Calculated properties

At the GGA-PBEsol level, interstitial O at the asymmetric 61.9° grain boundary (1 -5 5)/(-7 -1 1) (Σ17) in bcc Mo (site ranked 45 of 60 from the most stable by a learned potential, 0.71 solute atoms per nm²) (remark: not checked against measurements) shows a segregation energy relative to the most stable bulk Mo site (negative = bound) of -0.49 eV.